Calculated properties

crystal  symmetry  system  functional  atomic volume [Å^3/atom]
CoPuC2  Amm2  +2.25% biaxial strain in the (001) plane  CHGNet 0.3.0 (machine-learned potential)  12.5